DFT results

VTiC<sub>2</sub> [R-3m] by PBE => D<sub>calc</sub> 5.338 g/cm³, average nearest-neighbour interatomic distance 2.115 Å, a-axis length 3.001 Å, unit cell dimension c 29.39 Å, mean distance between the vanadium site and the 6 closest atoms 2.097 Å
HfPbSr<sub>2</sub>O<sub>6</sub> [Fm-3m] by r2SCAN (remark: doubtful) => electron effective mass m* 0.34 m₀
AlMn<sub>2</sub>Sb [P2<sub>1</sub>] by PBEsol => net spin moment 1.04 Bohr magnetons per atom
HfZr3Ti2N6 [Amm2] by PBE => formation energy from the elements -1.71 eV/atom
Ca<sub>2</sub>Sr<sub>2</sub>As<sub>2</sub>O [Cmm2], +1% (100) biaxial strain by PET-OMAD-S (machine-learned potential) => atomic volume 24.8 Å³ per atom
Zn<sub>3</sub>Cd<sub>3</sub>MgO<sub>7</sub> [Cm], +1.6% [001] uniaxial strain, lateral dimensions fixed by revPBE+D3 => electron effective mass m* 0.12 m₀
orthorhombic lanthanum tantalate, shear strain of +1.2% between the [100] and [010] directions by PBE => energy relative to the unstrained structure 0.320 meV atom⁻¹, σ<sub>shear</sub> 0.608 GPa
In<sub>6</sub>P<sub>2</sub>As<sub>3</sub>Sb [P3m1] by PET-OMAD-S (machine-learned potential) => formation energy from the elements -0.04 eV/atom
NbSiC<sub>2</sub> [P3m1], P3m1 configuration, 12% heteroatomic pairs by PBEsol => D<sub>calc</sub> 4.979 g/cm³, average nearest-neighbour interatomic distance 1.964 Å, a-axis length 3.205 Å, unit cell dimension c 21.74 Å
TiSSe [P3m1], in the HfSSe lattice by r2SCAN => calculated bandgap 0.39 eV
LiNa<sub>3</sub>Br<sub>4</sub> [P-43m] by r2SCAN => electron effective mass m* 0.41 m₀
NbAg [P4/mmm], +3% biaxial strain in the (001) plane by PBE => D(E) averaged from about 0.2 eV below to about 0.2 eV above E<sub>F</sub> 0.962 states/eV per atom, average v<sub>F</sub> 5.256 10⁵ m/s